LDA (VWN) gives a (0001) film of MgGa2 (about 10 Å thick, with Sn for the outermost Ga) a computed bandgap of 0.0 eV.
PBEsol gives Sr3BeN2O [No. 123] a V/N of 17 Å³/atom.
mBEEF gives the (110) surface of K2OsBr6 [C2/m] (17.6 Å film) (remark: doubtful: it includes the strain energy of another functional's geometry) a surface energy σ of 0.1 J m⁻².
HSE06 gives a (001) surface slab of Ta2Pt4Ni3 (thickness: approx. 8 Å, indexing: ordered cell, substitution: Ru for outermost Ni) a DOS within ~0.2 eV of EF of 0.713 states/eV per atom.